Calculated properties

C6FCl2N3O6 (space group C2), at p = 1.5 GPa
functional: r²SCAN+D3(BJ)
lattice constant a: 9.758 Å
lattice constant b: 8.453 Å
lattice constant c: 5.804 Å
density: 2.119 g/cm³
mean distance to the nearest neighbour: 1.328 Å
mean distance from the F site to its first shell of neighbours: 1.302 Å